Simulation summary

- a-InGaZnO<sub>4</sub> (cooling rate 3 K/ps), In atom (bonded to 6 O; 3.63 Å from the defect) at an O vacancy holding two H (charge +2; as one H on metal and a hydroxyl; the missing O was bonded to 2 In and 1 Ga; nearest metals Ga at 1.9 Å, In at 2.0 Å, In at 2.3 Å, Ga at 3.3 Å and Zn at 3.6 Å): HSE06 on r²SCAN geometries (remark: such values missed their lab check, which had only other elements; a learned potential made the glass) ¹¹⁵In quadrupolar coupling constant C_Q 209 MHz